HgMg2MnTe4 [P3m1, #156] by DFT-PBEsol (remark: not the ground state) => net spin moment 0.6 μ_B/atom
Na2Se3Si [Cmc21, #36], +1% biaxial strain in the (001) plane, other dimensions held by DFT (r2SCAN) => computed minimum direct energy gap 2.856 eV